When Na migration by the vacancy mechanism in Zr (P63/mmc) (on Zr's site, paired with a vacancy of Zr) is calculated with optB86b-vdW on r2SCAN geometries (remark: the same calculation in r2SCAN missed its lab check on differences between solutes), the E_a for diffusion, equilibrium c_v is 2.63 eV and the activation energy of diffusion at a fixed vacancy concentration is 0.46 eV.
When Sr-doped zinc-blende Zn0.67Mg0.33O (16.7% of cations replaced) (unstressed, disorder represented by a single Zn24Mg16Sr8O48 quasirandom cell) is calculated with HSE06 on r2SCAN+rVV10 geometries (remark: not checked against measurements), the energy relative to the wurtzite phase is 36.1 meV per formula unit.
We ran B2GP-PLYP-D3(BJ)//ωB97X-D3(BJ) on the gas-phase dissociation Sc(tBu)Cl2 → Sc(tBu)Cl + Cl (remark: not checked against measurements) and found that its bond strength (BDE, 0 K) is 5.41 eV.
We ran HSE06 on r2SCAN geometries on an O atom (bonded to 1 Ga and 3 Zn; 2.47 Å from the defect) at an O vacancy (charge 0; the missing O was bonded to 2 Ga and 1 Zn; nearest metals Zn at 1.6 Å, Ga at 1.7 Å, Ga at 2.4 Å, Ga at 3.1 Å and Ga at 3.2 Å) in amorphous oxide of Ga and Zn in the atomic ratio 2:1 (remark: such values missed their lab check; a learned potential made the glass) and found that its oxygen-17 quadrupolar coupling C_Q is -3.28 MHz.
We ran r2SCAN on HSE06 geometries on a Zr atom occupying an Al lattice site next to a Ga atom occupying an Al lattice site in corundum (Al2O3) (charge 0, spin 1/2, about C1 symmetry, nucleus: Al with 6 O at 1.84 to 2.01 Å, 3.5 Å from the atom with the most spin) (remark: this charge is never the stable one) and found that its ²⁷Al C_Q is -5.83 MHz and its local spin population from Voronoi analysis is 0.005 electrons.
We ran DD-PBE0 on HSE06 geometries on a P atom occupying a N lattice site next to a Fe atom occupying a Ga lattice site in wurtzite GaN (charge -1, spin 2, about Cs symmetry, nucleus: N with 4 Ga at 1.95 to 1.98 Å, 2.79 Å from the atom with the most spin) and found that its a_iso(¹⁴N) is 3.80 MHz, its axial part b of the ¹⁴N hyperfine interaction (A∥ = a_iso + 2b) is 0.41 MHz, its e²Qq/h (¹⁴N) is 0.12 MHz and its local spin population from Voronoi analysis is 0.027 electrons.
We ran DD-PBE0 on HSE06 geometries on La on Zr's site next to interstitial H in monoclinic ZrO2 (P21/c) (charge -1, spin 1/2, about C1 symmetry, nucleus: H with 1 O at 0.98 Å and 2 Zr at 2.37 to 2.49 Å, part of the defect, 2.37 Å from the atom with the most spin) (remark: this charge is never the stable one) and found that its isotropic ¹H HFCC a_iso is 22.3 MHz, its electron–nuclear dipolar coupling A_dip of ¹H (A∥ = A_iso + 2A_dip) is 2.54 MHz and its local spin population from Voronoi analysis is 0.018 electrons.
When CH3CH2OH(a) → CH2CH2OH(a) + H(a) on Ru(0001) precovered with 1.3 2,3-dimethylbutadiene/nm² (1.59 nm² cell, dmbd: 2,3-dimethylbutadiene) is calculated with rev-vdW-DF2 (remark: this method missed its lab check on clean surfaces' barriers), the activation barrier relative to the adsorbed reactant is 0.67 eV and the transition-state energy relative to the separately adsorbed products is 0.78 eV.
When the reaction 1/2 H2(g) → H(surface) on initially bare rutile SnO2(110), after adsorbing 1.6 H per nm² (1.29 nm² cell) is calculated with HSE06//r2SCAN+rVV10 (remark: not checked against measurements; electrons probably enter the slab's conduction band, so it's sensitive to the cell and method; sensitive to the slab's thickness), the integral reaction energy at this coverage, averaged from zero coverage is -0.99 eV.
When an O atom (bonded to 2 In and 1 Ga; 2.96 Å from the defect) at an O vacancy (charge 0; the missing O was bonded to 1 In and 2 Ga; nearest metals Ga at 1.5 Å, Ga at 1.7 Å, In at 2.7 Å, Ga at 3.3 Å and Zn at 3.6 Å) in amorphous 3:2:1 indium-gallium-zinc oxide is calculated with HSE06 on r2SCAN geometries (remark: such values missed their lab check; a learned potential made the glass), the oxygen-17 quadrupolar coupling C_Q is 5.69 MHz.
We ran optB88-vdW//rev-vdW-DF2 on the reaction Rh(EtCp)(cod)* → Rh(cyclo[C(CHCH3)CHCHCHCH])(cod)* + H* on Rh(111) precovered with 10.2 H per nm² (1.57 nm² cell, cod: 1,5-cyclooctadiene) (remark: the same calculation in rev-vdW-DF2 missed its lab check on clean surfaces' barriers) and found that its activation barrier relative to the adsorbed reactant is 0.56 eV and its transition-state energy relative to that on the clean surface, both referenced to the gas phase is 0.21 eV.
When a W atom occupying an In lattice site next to a Li atom occupying a Zn lattice site in InGaZnO4 (No. 10) (Ga and Zn ordered in rows, charge 0, spin 1, on the In site with 6 O at a mean 2.19 Å, about C1 symmetry, nucleus: In with 6 O at 2.15 to 2.25 Å, 3.3 Å from the atom with the most spin) is calculated with PBEsol on HSE06 geometries (remark: sensitive to the k-mesh), the ¹¹⁵In nuclear quadrupole coupling constant is 151 MHz and the local spin population from Voronoi analysis is 0.033 electrons.
We ran ωB97M-V//ωB97X-D3(BJ) on the gas-phase oxidative addition Ir(EtCp)(CO) + NH3 → IrH(EtCp)(NH2)(CO) and found that its quantum tunnelling correction factor at 100 °C from the Eckart model for the singlet pathway's highest transition state is 1, its quantum tunnelling correction factor at 200 °C from the Eckart model for the singlet pathway's highest transition state is 1, its quantum tunnelling correction factor at 300 °C from the Eckart model for the singlet pathway's highest transition state is 1 and its quantum tunnelling correction factor at 400 °C from the Eckart model for the singlet pathway's highest transition state is 1.
When aqueous Mo-O scission with OH⁻ as the etching species (MoO2(OH)-OMoO2OH cluster for MoO3) (etchant at 1 mol/L, no additional explicit waters, hydrolysis path) is calculated with PBE0-D3(BJ)/SMD//B3LYP-D4 (remark: this method missed its lab check; includes the metal's uptake of water; the metal may hold too few waters; with so few waters the separated reactants lie too high, so the etchant seems too reactive; forms with a further bridge, which can be much lower, were left out), the free energy of the pre-reaction complex with respect to the isolated reactants at 25 °C is -150.4 kJ mol⁻¹, the relative Gibbs free energy of the Mo–O cleavage TS at 25 °C (separated reactants = 0) is -123.5 kJ mol⁻¹ and the ΔG(separated reactants → product complex) at 25 °C is -130.4 kJ mol⁻¹.
We ran r2SCAN+rVV10 on a free-standing (001) film of 6 cation layers cut from polar orthorhombic (Pca21) ZrO2 (polar axis c, 1×2 cell, with 2 × (OH⁻ added on the positive face and H⁺ added on the negative face), doped with 1 Ta for Zr and 1 N for O per 53 Å² cell, dopants in the outermost cation layer at the polarization's negative face) (remark: not checked against measurements) and found that its minimum separation d_min between tantalum and nitrogen atoms is 3.93 Å and its bond-vector change averaged over bonds far from the dopants is 0.00 Å.
We ran r2SCAN-D4/SMD//B3LYP-D4 on the aqueous cleavage of the Sn-O bond of Sn(OH)3-OIn(OH)2(H2O) (a cluster model of an oxide of In, Ga, Zn or Sn, such as IGZO or ITO) by HF with H3O⁺ (3 further explicit waters, etchant at 1 mol/L, its parts already together, a path on which the metal first binds the new group) (remark: this method missed its lab check; the metal has fewer neighbors than in many solids, so may react far more easily than its film; the metal may hold too few waters; ωB97M-V's barriers on metals are below measured ones; forms with a further bridge, which can be much lower, were left out) and found that its log10 of the pseudo-first-order Eyring rate constant per bond in s⁻¹ at 25 °C and 1 mol/L preassociated etchant is 3.3.